{"compound": "Sr2MgGa7", "space_group": "P-4m2", "system": "neutral Ga vacancy (site 4 of 5), 30-atom cell", "method": "r²SCAN", "average nearest-neighbor outward relaxation at the defect site [angstrom]": -0.163, "maximum host-atom displacement Δr_max [angstrom]": 0.189}
{"compound": "Ba2CdZnO2S2", "space_group": "P3m1", "system": "(11-20) surface, 6.1 Å film", "method": "HISS", "computed smallest valence-to-conduction band gap at the same k-point [eV]": 3.777}
{"compound": "HfMoSi4", "space_group": "P4/mmm", "system": "neutral silicon vacancy (9-fold site), 24-atom cell, from the pure elements", "method": "r²SCAN", "remark": "doubtful: a label or description may not fit the structure that was computed", "formation enthalpy [eV]": 1.97}
{"compound": "Rb2PdSSe", "space_group": "Imm2", "system": "(100) surface plane, 3.7 Å film", "method": "r²SCAN", "VBM depth below vacuum [eV]": 3.70}
{"compound": "Al2SSe2", "space_group": "Imm2", "method": "rMS-RPBEl", "orientationally averaged effective hole mass (harmonic average) [mₑ]": 1.301}
{"compound": "RuIr3Si2", "space_group": "Pmc21", "method": "GGA-PBEsol", "mean density of states in a window of roughly ±0.4 eV centred on EF [states/eV per atom]": 0.519, "Voigt–Reuss–Hill shear modulus [GPa]": 124.9, "Hill-averaged Young's modulus [GPa]": 329.5, "Poisson's ratio (Voigt–Reuss–Hill average)": 0.319}
{"compound": "Sr6GeN2", "space_group": "C2/m", "system": "(010) surface, 5.3 Å film", "method": "r²SCAN", "E_vac − EF [eV]": 2.48}
{"compound": "RuCu4Al5", "space_group": "Cm", "system": "neutral aluminum vacancy (next to 5 Al, 4 Cu and 2 Ru), 30-atom cell", "method": "GGA-PBEsol", "mean density of states in a window of roughly ±0.4 eV centred on EF [states/eV per atom]": 0.360}